DFT results

ordered Ba₀.₅Sr₀.₅FeCoP₂ (C222), 2/2 superlattice by DFT-LDA => density of states within about 0.4 eV of the Fermi level 0.560 states/eV per atom
BCCr₄ (P4/nbm), 1/1 superlattice by r2SCAN+rVV10 => density of states within about 0.4 eV of the Fermi level 0.767 states/eV per atom